Relaxed structures from a DFT study of a C vacancy near the interface of SiO2 on the polar faces of 4H-SiC (model 3)

They can include metastable forms and reference structures, such as a clean host or a free molecule. Learned potentials proposed many of the starting structures, and made any amorphous part.

A periodic cell (C90H8O62Si119, charge -2), relaxed in r2SCAN:
279
Lattice="11.0972 0 0 -0.4268 11.089 0 -0.2774 0.1456 26.3739" pbc="T T T"
C 3.311 7.448 0.53
C 4.145 4.477 0.585
C 0.067 0.027 0.748
C 8.058 0.77 0.673
C 5.055 1.513 0.685
C 10.151 2.988 0.736
C 7.155 3.747 0.672
C 1.172 5.19 0.734
C 6.337 6.69 0.737
C 5.539 9.628 0.661
C 1.98 2.158 0.758
C 9.314 5.942 0.777
C 0.353 8.145 0.751
C 8.541 8.966 0.819
C 2.449 10.387 0.805
Si 3.736 2.733 1.236
Si 9.803 1.238 1.293
Si 6.758 2.01 1.316
Si 8.871 4.222 1.328
Si 5.868 4.969 1.301
Si 2.883 5.718 1.251
Si 8.051 7.184 1.339
Si 5.035 7.921 1.285
Si 2.066 8.623 1.305
Si 4.213 10.872 1.273
Si 0.748 3.47 1.353
Si -0.087 6.434 1.356
Si 10.269 9.416 1.422
Si 7.204 10.163 1.378
Si 1.66 0.5 1.634
C 2.11 8.6 3.135
C 9.762 1.246 3.209
C 6.75 2.009 3.198
C 3.742 2.751 3.155
C 0.766 3.465 3.237
C 8.87 4.216 3.215
C 5.871 4.97 3.183
C 2.9 5.709 3.152
C -0.088 6.435 3.227
C 8.029 7.198 3.217
C 5.033 7.927 3.171
C 7.2 10.146 3.242
C 4.197 10.882 3.173
C 10.222 9.387 3.287
C 1.653 0.491 3.423
Si 6.325 0.28 3.85
Si 8.467 2.485 3.843
Si 5.453 3.248 3.819
Si 2.475 3.993 3.827
Si 7.587 5.461 3.836
Si 4.587 6.213 3.819
Si 6.734 8.416 3.845
Si 3.753 9.159 3.842
Si 3.371 1.038 3.893
Si 0.356 1.741 3.926
Si 10.586 4.716 3.863
Si 1.623 6.937 3.855
Si 9.738 7.67 3.887
Si 8.935 10.612 3.89
Si 0.886 9.761 3.964
C 6.337 0.293 5.741
C 8.464 2.489 5.74
C 5.462 3.274 5.717
C 2.467 4.031 5.729
C 7.564 5.46 5.731
C 4.568 6.238 5.713
C 1.559 7.013 5.716
C 6.696 8.425 5.737
C 3.682 9.228 5.704
C 3.397 1.11 5.766
C 0.374 1.725 5.804
C 10.577 4.71 5.755
C 9.661 7.631 5.765
C 8.944 10.6 5.78
Si 1.569 9.117 6.202
Si 6.738 2.022 6.343
Si 5.85 5.003 6.336
Si 2.836 5.804 6.345
Si 4.932 7.988 6.339
Si 9.757 1.247 6.386
Si 3.754 2.81 6.363
Si 0.777 3.486 6.38
Si 8.868 4.233 6.35
Si -0.092 6.468 6.362
Si 7.976 7.19 6.362
Si 7.192 10.133 6.365
Si 4.173 10.893 6.354
Si 1.731 0.471 6.471
Si 10.239 9.299 6.477
C 6.712 2.034 8.233
C 8.858 4.259 8.239
C 5.842 5.008 8.23
C 2.853 5.765 8.25
C 4.971 7.965 8.242
C 9.712 1.287 8.268
C 3.723 2.806 8.255
C 0.752 3.534 8.278
C -0.112 6.497 8.274
C 7.982 7.215 8.257
C 1.959 8.75 8.274
C 7.139 10.152 8.261
C 4.142 10.915 8.258
C 1.601 0.61 8.373
C 10.091 9.425 8.376
Si 7.138 3.773 8.826
Si 10.982 0.067 8.941
Si 7.999 0.793 8.857
Si 4.985 1.556 8.859
Si 2.029 2.316 8.934
Si 10.138 3.015 8.869
Si 4.126 4.53 8.87
Si 1.157 5.27 8.896
Si 9.281 6 8.87
Si 6.269 6.74 8.852
Si 3.234 7.512 8.854
Si 0.313 8.228 8.945
Si 8.411 8.928 8.935
Si 5.415 9.682 8.867
Si 2.427 10.42 8.917
C 7.984 0.788 10.741
C 7.14 3.776 10.7
C 6.287 6.738 10.743
C 4.975 1.559 10.758
C 10.131 3.012 10.761
C 4.123 4.52 10.777
C 1.152 5.266 10.813
C 9.293 6.004 10.77
C 3.267 7.466 10.812
C 5.419 9.675 10.769
C 2.438 10.434 10.832
C 10.965 0.084 10.865
C 2.03 2.325 10.853
C 0.309 8.227 10.888
C 8.419 8.92 10.86
Si 6.702 2.042 11.279
Si 8.86 4.268 11.306
Si 5.851 5.01 11.298
Si 1.591 0.585 11.443
Si 9.649 1.311 11.427
Si 0.722 3.543 11.415
Si 7.994 7.178 11.434
Si 4.989 7.944 11.373
Si 7.127 10.157 11.39
Si 4.148 10.915 11.389
Si 3.743 2.81 11.463
Si 2.849 5.737 11.453
Si -0.11 6.502 11.462
Si 2.025 8.722 11.484
Si 10.124 9.453 11.518
C 6.696 2.023 13.097
C 8.885 4.279 13.137
C 5.837 5.012 13.123
C 1.587 0.615 13.339
C 0.688 3.544 13.306
C 5.004 7.908 13.264
C 7.116 10.138 13.275
C 4.172 10.91 13.285
C 9.592 1.325 13.366
C 2.845 5.704 13.436
C -0.085 6.509 13.397
C 8.003 7.131 13.373
C 2.059 8.746 13.441
C 3.776 2.81 13.459
C 10.131 9.483 13.498
Si 6.301 0.361 13.775
Si 0.22 1.819 13.849
Si 6.716 8.377 13.841
Si 3.343 1.052 13.92
Si 8.264 2.679 13.862
Si 5.628 3.327 13.89
Si 10.493 4.783 13.889
Si 7.515 5.291 13.882
Si 4.611 6.166 13.854
Si 2.371 3.943 14.04
Si 1.63 7.019 14.032
Si 9.692 7.705 14.023
Si 3.83 9.187 13.961
Si 8.757 10.684 14.003
Si 0.785 10.017 14.072
C 7.143 3.755 15.114
O 6.418 0.582 15.4
O 0.078 1.885 15.47
O 10.197 4.842 15.531
O 4.833 5.964 15.476
H 9.674 7.664 15.508
O 6.679 8.276 15.475
O 3.41 0.875 15.551
O 4.198 9.165 15.606
O 8.434 10.699 15.647
O 2.037 3.663 15.689
O 1.759 7.204 15.682
O 0.997 10.264 15.73
H 7.15 3.749 16.199
Si 1.007 2.666 16.526
Si 5.522 8.767 16.493
Si 7.082 11.122 16.452
Si 2.387 0.189 16.593
Si 10.507 4.893 17.108
Si 4.699 6.063 17.069
Si 1.858 6.761 17.227
O 6.272 9.971 17.288
O 1.697 1.465 17.352
O 7.887 1.217 17.471
O -0.002 3.443 17.531
O 0.579 5.886 17.526
O 3.168 5.873 17.503
O 5.19 7.551 17.514
O 5.509 4.881 17.802
O 2.721 10.546 17.809
O 9.317 5.498 18.038
O 1.835 7.863 18.416
Si 7.598 1.678 18.967
O 7.046 3.196 19.026
Si 5.73 4.119 19.207
O 10.52 7.653 19.439
Si 2.597 10.532 19.418
Si 9.643 6.268 19.454
O 4.477 3.182 19.631
O 6.521 0.698 19.697
Si 0.926 8.22 19.721
O 8.996 1.597 19.783
O 1.175 9.832 19.846
O 3.852 9.616 19.903
O 8.199 6.674 20.034
O 3.089 0.936 20.062
O 5.983 5.236 20.346
O 10.445 5.168 20.353
O 5.918 7.893 20.496
Si 3.857 2.184 20.761
Si 6.786 6.564 20.798
Si 4.797 8.937 21.028
O 1.38 7.615 21.163
Si 6.283 0.611 21.313
Si 9.067 1.675 21.392
O 5.035 1.561 21.686
O 2.907 3.038 21.738
O 9.438 3.174 21.819
Si 10.367 4.489 21.819
O 5.581 10.168 21.752
O 10.137 0.639 21.995
O 7.614 1.235 21.985
O 3.842 8.103 22.014
O 2.809 5.678 22.06
Si 2.496 7.256 22.287
O 7.104 6.397 22.378
O 0.701 4.147 22.455
Si 2.307 4.246 22.625
O 9.631 5.558 22.754
O 8.782 9.618 23.251
Si 8.254 5.994 23.436
Si 9.53 11.045 23.45
O 2.055 7.574 23.84
O -0.097 11.032 24.106
O 2.731 4.174 24.193
O 8.692 7.269 24.301
Si 8.088 8.735 24.424
O 9.048 0.817 24.453
O 7.767 4.898 24.48
O 6.482 8.613 24.493
O 5.299 4.083 24.594
O 7.186 2.416 24.659
O 4.124 6.37 24.695
O 4.003 9.084 24.652
O 5.989 11.093 24.654
Si 3.223 7.697 25.031
Si 3.949 4.798 25.104
Si 7.619 0.976 25.205
Si 6.776 3.852 25.205
Si 5.416 9.662 25.19
Si 0.847 0.389 25.572
O 1.37 1.967 25.702
O 1.784 10.563 25.749
O 8.561 9.433 25.787
H 4.787 1.655 25.96
H 9.911 3.154 26.012
H 0.834 5.315 26.01
H 6.081 6.827 26.017
H 0.03 8.303 26.028
H 9.062 6.092 26.063

A periodic cell (C90H8O62Si119, charge -1, net moment 1 μB), relaxed in r2SCAN:
279
Lattice="11.0972 0 0 -0.4268 11.089 0 -0.2774 0.1456 26.3739" pbc="T T T"
C 3.321 7.438 0.526
C 4.148 4.466 0.588
C 8.061 0.767 0.673
C 5.056 1.506 0.689
C 10.155 2.984 0.736
C 7.158 3.74 0.671
C 1.176 5.184 0.736
C 6.347 6.684 0.742
C 5.543 9.624 0.664
C 0.07 0.022 0.76
C 1.983 2.148 0.781
C 9.319 5.939 0.78
C 0.358 8.141 0.76
C 8.551 8.961 0.833
C 2.452 10.379 0.817
Si 3.739 2.724 1.241
Si 2.891 5.708 1.243
Si 9.803 1.235 1.289
Si 6.761 2.005 1.312
Si 8.872 4.218 1.323
Si 5.873 4.96 1.298
Si 8.06 7.18 1.345
Si 5.044 7.914 1.277
Si 2.076 8.61 1.294
Si 4.218 10.866 1.272
Si 0.75 3.465 1.354
Si -0.083 6.428 1.353
Si 10.28 9.415 1.436
Si 7.208 10.161 1.373
Si 1.657 0.485 1.653
C 2.127 8.579 3.128
C 9.757 1.249 3.209
C 6.748 2.006 3.197
C 3.74 2.736 3.165
C 0.765 3.461 3.24
C 8.871 4.216 3.214
C 5.876 4.963 3.185
C 2.909 5.693 3.151
C -0.082 6.432 3.231
C 8.041 7.198 3.227
C 5.047 7.917 3.17
C 7.202 10.146 3.242
C 4.198 10.874 3.179
C 10.241 9.392 3.32
C 1.645 0.466 3.458
Si 6.324 0.28 3.846
Si 8.46 2.489 3.841
Si 5.45 3.241 3.819
Si 2.475 3.98 3.825
Si 7.591 5.461 3.836
Si 4.596 6.203 3.815
Si 1.635 6.913 3.831
Si 6.745 8.416 3.842
Si 3.773 9.145 3.817
Si 3.363 1.023 3.902
Si 0.343 1.742 3.928
Si 10.583 4.715 3.861
Si 9.75 7.676 3.893
Si 8.929 10.623 3.89
Si 0.92 9.721 3.986
C 6.306 0.298 5.739
C 8.439 2.512 5.739
C 5.441 3.267 5.718
C 2.458 4.022 5.728
C 7.57 5.48 5.731
C 4.574 6.231 5.712
C 1.582 6.991 5.717
C 6.702 8.435 5.735
C 3.696 9.206 5.704
C 3.334 1.07 5.781
C 0.327 1.776 5.802
C 10.569 4.74 5.754
C 9.702 7.697 5.777
C 8.89 10.645 5.777
Si 1.798 8.901 6.16
Si 6.72 2.028 6.346
Si 5.854 4.999 6.339
Si 4.963 7.966 6.345
Si 9.718 1.284 6.39
Si 3.731 2.792 6.368
Si 0.76 3.514 6.386
Si 8.86 4.25 6.354
Si 2.858 5.771 6.352
Si -0.098 6.484 6.372
Si 7.994 7.214 6.366
Si 7.162 10.149 6.37
Si 4.155 10.899 6.365
Si 1.604 0.515 6.484
Si 10.188 9.428 6.483
C 6.704 2.038 8.233
C 8.854 4.267 8.239
C 5.842 5.009 8.229
C 2.854 5.761 8.248
C 4.974 7.965 8.239
C 1.957 8.752 8.21
C 9.7 1.299 8.269
C 3.715 2.804 8.255
C 0.745 3.541 8.279
C -0.112 6.503 8.272
C 7.985 7.223 8.254
C 7.133 10.159 8.261
C 4.136 10.914 8.257
C 1.585 0.611 8.368
C 10.095 9.442 8.365
Si 7.135 3.775 8.83
Si 7.989 0.801 8.863
Si 4.98 1.559 8.865
Si 2.023 2.323 8.936
Si 10.13 3.025 8.876
Si 4.128 4.526 8.875
Si 1.155 5.272 8.902
Si 9.279 6.004 8.875
Si 6.273 6.739 8.855
Si 3.243 7.503 8.85
Si 0.305 8.232 8.934
Si 8.407 8.934 8.935
Si 5.414 9.684 8.873
Si 2.422 10.428 8.905
Si 10.968 0.082 8.956
C 7.978 0.793 10.741
C 7.137 3.78 10.699
C 6.286 6.742 10.74
C 4.969 1.562 10.756
C 2.024 2.327 10.848
C 10.126 3.018 10.761
C 4.12 4.522 10.775
C 1.149 5.27 10.81
C 9.291 6.009 10.768
C 3.26 7.474 10.797
C 5.416 9.677 10.765
C 2.43 10.432 10.814
C 10.956 0.093 10.866
C 0.31 8.236 10.87
C 8.419 8.926 10.853
Si 6.696 2.046 11.283
Si 8.855 4.272 11.31
Si 5.848 5.013 11.301
Si 1.585 0.589 11.442
Si 9.641 1.319 11.435
Si 0.716 3.547 11.418
Si 7.992 7.182 11.436
Si 4.987 7.947 11.372
Si 7.123 10.162 11.392
Si 4.143 10.917 11.387
Si 3.738 2.813 11.467
Si 2.845 5.74 11.453
Si -0.112 6.507 11.461
Si 2.021 8.727 11.484
Si 10.121 9.46 11.518
C 6.691 2.027 13.098
C 8.88 4.283 13.137
C 5.833 5.015 13.121
C 1.584 0.619 13.332
C 0.683 3.549 13.303
C 4.997 7.91 13.257
C 7.111 10.14 13.271
C 4.165 10.913 13.277
C 9.587 1.329 13.367
C 2.841 5.709 13.428
C -0.088 6.515 13.391
C 7.999 7.136 13.369
C 2.054 8.751 13.43
C 3.771 2.814 13.454
C 10.129 9.487 13.49
Si 6.296 0.364 13.775
Si 0.216 1.824 13.849
Si 6.71 8.38 13.841
Si 3.339 1.055 13.919
Si 8.258 2.684 13.865
Si 5.623 3.331 13.892
Si 10.488 4.788 13.889
Si 7.51 5.295 13.883
Si 4.608 6.168 13.856
Si 2.367 3.947 14.039
Si 1.628 7.025 14.031
Si 9.688 7.71 14.021
Si 3.826 9.19 13.959
Si 8.752 10.687 14.004
Si 0.782 10.021 14.07
C 7.138 3.76 15.114
O 6.415 0.582 15.396
O 3.407 0.875 15.546
O 0.078 1.89 15.467
O 10.186 4.845 15.526
O 4.831 5.962 15.473
H 9.671 7.671 15.506
O 6.669 8.275 15.47
O 4.193 9.169 15.598
O 8.429 10.696 15.643
O 2.035 3.667 15.682
O 1.767 7.215 15.674
O 0.996 10.268 15.723
H 7.144 3.754 16.199
Si 1.006 2.671 16.526
Si 5.514 8.767 16.492
Si 7.078 11.122 16.453
Si 2.386 0.191 16.594
Si 10.5 4.9 17.105
Si 4.694 6.059 17.069
Si 1.858 6.766 17.223
O 1.696 1.469 17.348
O 6.265 9.971 17.284
O 7.886 1.218 17.466
O 0 3.453 17.525
O 0.569 5.902 17.502
O 3.161 5.865 17.491
O 5.176 7.552 17.508
O 5.508 4.883 17.803
O 2.719 10.546 17.806
O 9.313 5.501 18.038
O 1.841 7.863 18.414
Si 7.601 1.677 18.965
O 7.051 3.196 19.02
Si 5.735 4.119 19.208
O 10.524 7.653 19.434
Si 2.6 10.532 19.418
Si 9.643 6.272 19.454
O 4.482 3.183 19.634
O 6.525 0.697 19.695
Si 0.93 8.219 19.719
O 9 1.59 19.778
O 1.18 9.83 19.847
O 3.858 9.618 19.898
O 8.203 6.683 20.037
O 3.094 0.936 20.059
O 5.994 5.234 20.347
O 10.444 5.17 20.353
O 5.915 7.891 20.49
Si 3.863 2.182 20.762
Si 6.789 6.567 20.797
Si 4.799 8.938 21.024
O 1.383 7.608 21.161
Si 6.289 0.608 21.31
Si 9.074 1.667 21.386
O 5.042 1.558 21.686
O 2.913 3.033 21.743
O 9.449 3.164 21.814
Si 10.368 4.485 21.815
O 5.586 10.165 21.752
O 10.145 0.632 21.996
O 7.623 1.226 21.986
O 3.843 8.108 22.014
O 2.823 5.674 22.06
Si 2.503 7.251 22.279
O 7.105 6.41 22.38
O 0.705 4.153 22.451
Si 2.31 4.244 22.62
O 9.625 5.541 22.76
O 8.803 9.61 23.264
Si 8.253 5.995 23.434
Si 9.543 11.042 23.449
O 2.068 7.56 23.84
O -0.086 11.037 24.113
O 2.725 4.173 24.195
O 8.706 7.261 24.309
Si 8.111 8.729 24.437
O 9.06 0.803 24.464
O 7.747 4.916 24.489
O 6.505 8.617 24.515
O 5.291 4.048 24.6
O 7.212 2.418 24.657
O 4.145 6.356 24.704
O 4.016 9.074 24.655
O 5.989 11.097 24.66
Si 3.238 7.683 25.02
Si 3.95 4.783 25.098
Si 7.628 0.974 25.199
Si 6.777 3.848 25.199
Si 5.425 9.661 25.188
Si 0.851 0.384 25.579
O 1.377 1.958 25.729
O 8.592 9.417 25.806
O 1.787 10.556 25.764
H 4.784 1.647 25.964
H 9.915 3.151 26.011
H 0.835 5.308 26.012
H 6.099 6.821 26.022
H 0.023 8.307 26.038
H 9.064 6.096 26.066

A periodic cell (C90H8O62Si119), relaxed in r2SCAN:
279
Lattice="11.0972 0 0 -0.4268 11.089 0 -0.2774 0.1456 26.3739" pbc="T T T"
C 4.134 4.545 0.592
C 3.275 7.536 0.602
C 0.052 0.091 0.737
C 8.041 0.819 0.663
C 5.04 1.56 0.68
C 1.971 2.235 0.692
C 10.132 3.047 0.709
C 7.14 3.799 0.669
C 1.159 5.272 0.721
C 5.526 9.679 0.68
C 9.302 6.005 0.792
C 6.322 6.752 0.768
C 0.344 8.216 0.811
C 8.538 9.019 0.848
C 2.428 10.452 0.831
Si 3.728 2.797 1.198
Si 9.78 1.295 1.26
Si 6.746 2.058 1.298
Si 0.734 3.543 1.292
Si 8.853 4.275 1.312
Si 5.858 5.021 1.298
Si 2.87 5.785 1.256
Si 5.017 7.981 1.31
Si 4.204 10.917 1.271
Si -0.101 6.496 1.365
Si 8.04 7.241 1.358
Si 2.028 8.712 1.403
Si 10.267 9.495 1.447
Si 7.193 10.217 1.375
Si 1.646 0.61 1.572
C 3.743 2.818 3.128
C 9.737 1.3 3.184
C 6.733 2.044 3.188
C 0.752 3.553 3.189
C 8.856 4.259 3.207
C 5.866 5.016 3.188
C 2.882 5.777 3.167
C -0.098 6.493 3.247
C 8.028 7.25 3.24
C 5.006 7.978 3.21
C 4.182 10.916 3.186
C 1.649 0.667 3.337
C 2.023 8.733 3.313
C 7.189 10.187 3.251
C 10.234 9.477 3.353
Si 6.315 0.315 3.844
Si 3.383 1.112 3.835
Si 8.445 2.524 3.826
Si 5.45 3.288 3.803
Si 2.463 4.037 3.804
Si 10.564 4.764 3.844
Si 7.581 5.498 3.836
Si 4.582 6.244 3.828
Si 0.313 1.859 3.854
Si 1.599 6.981 3.877
Si 9.74 7.724 3.898
Si 6.724 8.456 3.856
Si 3.728 9.204 3.882
Si 8.91 10.673 3.896
Si 0.83 10.082 4.026
C 6.318 0.27 5.739
C 3.373 1.072 5.718
C 0.315 1.807 5.732
C 8.439 2.482 5.726
C 5.449 3.257 5.705
C 2.463 3.995 5.712
C 10.558 4.71 5.74
C 7.564 5.457 5.732
C 4.572 6.218 5.726
C 6.689 8.424 5.749
C 1.579 6.893 5.759
C 9.682 7.625 5.777
C 3.617 9.184 5.776
C 8.971 10.594 5.787
Si 1.629 0.548 6.199
Si 6.723 2.007 6.342
Si 3.75 2.779 6.347
Si 8.853 4.218 6.35
Si 5.856 4.978 6.345
Si 9.736 1.258 6.375
Si 0.759 3.507 6.364
Si 2.88 5.705 6.371
Si -0.123 6.412 6.391
Si 7.973 7.176 6.375
Si 4.953 7.942 6.379
Si 7.196 10.122 6.379
Si 4.16 10.883 6.375
Si 1.827 8.601 6.468
Si 10.262 9.247 6.488
C 1.587 0.472 8.177
C 9.716 1.253 8.249
C 6.714 1.996 8.225
C 3.726 2.746 8.229
C 8.861 4.221 8.233
C 5.848 4.963 8.233
C 0.753 3.483 8.253
C 2.871 5.697 8.263
C -0.105 6.44 8.285
C 7.994 7.175 8.259
C 4.99 7.914 8.264
C 2.01 8.631 8.338
C 7.153 10.116 8.262
C 4.151 10.87 8.255
C 10.126 9.367 8.355
Si 7.144 3.729 8.832
Si 8.005 0.758 8.858
Si 4.995 1.512 8.862
Si 2.027 2.231 8.858
Si 10.138 2.975 8.867
Si 4.139 4.461 8.883
Si 1.171 5.205 8.912
Si 9.283 5.949 8.886
Si 6.289 6.688 8.872
Si 3.295 7.407 8.931
Si 8.421 8.883 8.938
Si 5.433 9.637 8.882
Si 2.443 10.366 8.891
Si 10.556 11.105 8.905
Si 0.312 8.152 8.99
C 7.993 0.744 10.731
C 4.984 1.509 10.745
C 10.135 2.967 10.747
C 7.148 3.73 10.697
C 2.028 2.245 10.788
C 4.131 4.46 10.777
C 1.164 5.21 10.813
C 9.303 5.956 10.774
C 6.301 6.688 10.751
C 3.287 7.403 10.84
C 8.435 8.875 10.85
C 5.429 9.626 10.768
C 2.438 10.38 10.795
C 10.549 11.124 10.826
C 0.321 8.172 10.894
Si 6.71 1.996 11.28
Si 8.866 4.218 11.313
Si 5.859 4.958 11.309
Si 1.593 0.528 11.431
Si 9.659 1.264 11.419
Si 3.744 2.747 11.45
Si 0.729 3.481 11.399
Si 8.007 7.13 11.448
Si 5.01 7.895 11.397
Si 7.139 10.114 11.394
Si 4.155 10.867 11.384
Si 2.86 5.673 11.479
Si -0.1 6.443 11.479
Si 2.038 8.671 11.496
Si 10.134 9.41 11.522
C 6.703 1.975 13.09
C 8.893 4.23 13.136
C 5.843 4.964 13.126
C 1.594 0.566 13.317
C 9.603 1.276 13.348
C 0.7 3.491 13.284
C 5.017 7.862 13.272
C 7.125 10.091 13.269
C 4.176 10.863 13.269
C 3.775 2.758 13.435
C 2.854 5.654 13.439
C -0.074 6.46 13.397
C 8.014 7.086 13.377
C 2.07 8.702 13.432
C 10.141 9.44 13.488
Si 6.308 0.314 13.774
Si 0.228 1.772 13.841
Si 3.347 1.004 13.911
Si 8.271 2.629 13.86
Si 5.632 3.276 13.887
Si 10.502 4.732 13.891
Si 7.523 5.24 13.888
Si 4.622 6.119 13.869
Si 6.728 8.333 13.855
Si 2.376 3.892 14.037
Si 1.642 6.975 14.041
Si 9.704 7.66 14.026
Si 3.842 9.144 13.966
Si 8.764 10.642 14.004
Si 0.797 9.973 14.072
C 7.148 3.701 15.111
O 6.427 0.541 15.391
O 3.413 0.835 15.536
O 0.08 1.849 15.455
O 10.198 4.797 15.523
O 4.847 5.926 15.482
H 9.692 7.63 15.51
O 6.689 8.242 15.482
O 4.211 9.137 15.6
O 8.441 10.669 15.639
O 2.039 3.618 15.673
O 1.775 7.182 15.678
O 1.012 10.227 15.719
H 7.153 3.694 16.196
Si 1.003 2.629 16.522
Si 5.531 8.739 16.502
Si 7.092 11.095 16.458
Si 2.398 0.154 16.595
Si 10.505 4.866 17.108
Si 4.701 6.035 17.079
Si 1.861 6.739 17.233
O 1.696 1.429 17.339
O 6.282 9.944 17.288
O 7.896 1.196 17.466
O 0 3.414 17.52
O 3.167 5.842 17.494
O 0.578 5.864 17.499
O 5.185 7.527 17.515
O 5.518 4.862 17.807
O 2.739 10.529 17.812
O 9.318 5.48 18.032
O 1.838 7.839 18.42
Si 7.604 1.665 18.963
O 7.047 3.18 19.015
Si 5.735 4.103 19.215
Si 9.636 6.263 19.446
O 10.518 7.643 19.423
Si 2.594 10.534 19.426
O 4.478 3.173 19.636
O 6.532 0.682 19.696
Si 0.92 8.217 19.716
O 9.001 1.608 19.781
O 1.168 9.829 19.826
O 3.847 9.622 19.925
O 8.19 6.673 20.022
O 3.073 0.942 20.066
O 5.993 5.217 20.356
O 10.442 5.169 20.351
O 5.891 7.873 20.513
Si 3.854 2.183 20.769
Si 6.783 6.556 20.798
Si 4.791 8.938 21.046
O 1.367 7.635 21.173
Si 6.287 0.604 21.31
Si 9.059 1.699 21.388
O 5.03 1.543 21.684
O 2.934 3.061 21.761
O 9.423 3.196 21.831
Si 10.371 4.5 21.82
O 5.598 10.161 21.763
O 10.132 0.665 22
O 7.611 1.246 21.987
O 2.796 5.715 22.104
O 3.827 8.137 22.055
Si 2.474 7.294 22.307
O 7.117 6.401 22.38
O 0.704 4.144 22.454
Si 2.307 4.265 22.632
O 9.661 5.585 22.763
O 8.742 9.655 23.275
Si 8.277 6.016 23.429
Si 9.506 11.075 23.445
O 2.019 7.636 23.864
O -0.118 11.024 24.104
O 2.726 4.213 24.213
O 8.689 7.294 24.31
Si 8.084 8.757 24.45
O 9.042 0.863 24.463
O 7.809 4.92 24.494
O 5.302 4.196 24.596
O 6.477 8.635 24.556
O 7.132 2.454 24.661
O 3.977 9.15 24.688
O 5.979 11.122 24.658
O 4.077 6.455 24.762
Si 3.932 4.87 25.103
Si 3.168 7.781 25.058
Si 7.602 1.02 25.185
Si 6.772 3.91 25.19
Si 5.404 9.7 25.2
Si 0.833 0.412 25.544
O 1.37 1.992 25.65
O 8.587 9.443 25.819
O 1.756 10.565 25.779
H 4.776 1.676 25.955
H 9.872 3.211 25.984
H 0.829 5.433 25.996
H 6.063 6.904 26.047
H 9.052 6.17 26.077
H 0.067 8.392 26.088
